Computed values

PdInAu2Sn2 [R3m, No. 160] / MACE-MPA-0 (machine-learned potential) / lowest optical phonon at the zone centre (negative if imaginary): 25.13 cm⁻¹
Cs2AgRhCl6 [Fm-3m, No. 225] / r2SCAN / lowest optical phonon at the zone centre (negative if imaginary): 56.14 cm⁻¹ / mean lattice thermal conductivity at 300 K: 0.751 W/(m K) / mean lattice thermal conductivity at 300 K with a single isotope of each element: 0.757 W/(m K)
ZrSnS4 [P3m1, No. 156], 1/1 SL / LDA (VWN) / computed band gap: 0.9 eV
BaAlAu2Ga [I-4m2], on the lattice of BaMgAu2Ga / HSE06 / density of states within about 0.2 eV of the Fermi level: 0.430 states/eV per atom
LaNiSi2 [R-3m, No. 166] / PBEsol+DMFT / largest lasting moment of a d shell in the paramagnet: 0.030 μB / largest instantaneous moment of a d shell: 0.964 μB / mass enhancement of the quasiparticles: 1.048
K3Na3Sb2AsH3 [R3, No. 146] / LDA / mean electron mass: 0.19 m_e
CrNiO3 [R-3, No. 148] / PBEsol / net moment: 0.0 μB/atom
Sr4N2BrI [R-3m, No. 166] / r2SCAN / energy of formation: -1.5 eV/atom
CuIn4AlTe8 [P-42m, No. 111] / PBEsol / volume: 33 Å³/atom
CaSbO2Cl [P21/m], -2% biaxial strain in the (001) plane / revTPSS / computed smallest direct gap: 3.961 eV
Ca2NCl (calcium nitride chloride) [P63/mmc, No. 194] / PET-OMat-S (machine-learned potential) / mean lattice thermal conductivity at 300 K: 5.979 W/(m K) / lattice thermal conductivity across the c axis at 300 K: 7.547 W/(m K) / lattice thermal conductivity along the c axis at 300 K: 2.843 W/(m K) / mean lattice thermal conductivity at 300 K with a single isotope of each element: 6.171 W/(m K)
YScIrZn [F-43m, No. 216] / MACE-MPA-0 (machine-learned potential) / shear modulus (Hill average): 23.17 GPa / Young's modulus (Hill average): 64.48 GPa / elastic constant C11: 136.8 GPa / elastic constant C12: 80.23 GPa / elastic constant C44: 20.27 GPa / Poisson's ratio (Hill average): 0.392
BaIrNiGa [R3m, No. 160] / HSE06 (remark: without LO-TO splitting) / top optical phonon: 234 cm-1
K2CaCdBiSb [I212121] / vdW-DF3-opt1 / volume: 34 Å³/atom
Mo3Bi [Pm-3n] / r2SCAN / shear modulus (Hill average): 77.76 GPa / Young's modulus (Hill average): 207.8 GPa / elastic constant C11: 337.6 GPa / elastic constant C12: 147.8 GPa / elastic constant C44: 68.06 GPa / Poisson's ratio (Hill average): 0.336
VRuGe [P-6m2, No. 187] / PBEsol / elastic Debye temperature: 390.0 K